First-principles data

compound; space group; method; DOS at EF [per eV per atom]
CaLa2MgCo; No. 123; r2SCAN meta-GGA; 0.75
Sr3WN3; P63/m; r2SCAN meta-GGA; 0.12
BaAgSn; No. 194; r2SCAN meta-GGA; 1.01
BaSrNiO4; I4mm; r2SCAN+U; 0.59